Computed values

CuCoOS in P21/m by r²SCAN => field gradient Vzz (Cu) -6.68 ×10²¹ V/m², field gradient's asymmetry (Cu) 0.44, quadrupole coupling size (Cu) 35.6 MHz, highest NQR line (Cu) 18.4 MHz, field gradient Vzz (Co) 7.85 ×10²¹ V/m², field gradient's asymmetry (Co) 0.22
Ca2Ag3AsO6 in C2/m, monoclinic by r²SCAN => field gradient Vzz (Ca) 4.57 ×10²¹ V/m², field gradient's asymmetry (Ca) 0.01, quadrupole coupling size (Ca) 4.51 MHz, highest NQR line (Ca) 0.967 MHz, field gradient Vzz (As) -0.29 ×10²¹ V/m², field gradient's asymmetry (As) 0.81
CsAcMnTe3 in P21/m by r2SCAN+rVV10 => field gradient Vzz (Cs) -3.30 ×10²¹ V/m², field gradient's asymmetry (Cs) 0.21, quadrupole coupling size (Cs) 0.274 MHz, highest NQR line (Cs) 0.058 MHz, field gradient Vzz (Mn) -2.23 ×10²¹ V/m², field gradient's asymmetry (Mn) 0.42
Ba2AuZn3Ge4 in P-4m2, tetragonal by r²SCAN => field gradient Vzz (Ba) -1.84 ×10²¹ V/m², field gradient's asymmetry (Ba) 0.46, quadrupole coupling size (Ba) 10.5 MHz, highest NQR line (Ba) 5.43 MHz
Ba5LaO6 in C2/m, monoclinic by r²SCAN => field gradient Vzz (La) 2.10 ×10²¹ V/m², field gradient's asymmetry (La) 0.69, quadrupole coupling size (La) 10.4 MHz, highest NQR line (La) 2.12 MHz
Ca3Rh4Ge13 in Pm-3n, cubic by r²SCAN => field gradient Vzz (Ca) 2.31 ×10²¹ V/m², field gradient's asymmetry (Ca) 0.00, quadrupole coupling size (Ca) 2.28 MHz, highest NQR line (Ca) 0.488 MHz, field gradient Vzz (Rh) 4.31 ×10²¹ V/m², field gradient's asymmetry (Rh) 0.00
ScAlB4 in Pbam by r²SCAN => field gradient Vzz (Sc) -1.11 ×10²¹ V/m², field gradient's asymmetry (Sc) 0.29, quadrupole coupling size (Sc) 5.91 MHz, highest NQR line (Sc) 1.26 MHz, field gradient Vzz (Al) 0.35 ×10²¹ V/m², field gradient's asymmetry (Al) 0.36
CaCu2P2 in I4/mmm, tetragonal by r²SCAN => field gradient Vzz (Ca) -0.12 ×10²¹ V/m², field gradient's asymmetry (Ca) 0.00, quadrupole coupling size (Ca) 0.123 MHz, highest NQR line (Ca) 0.026 MHz, field gradient Vzz (Cu) -0.50 ×10²¹ V/m², field gradient's asymmetry (Cu) 0.00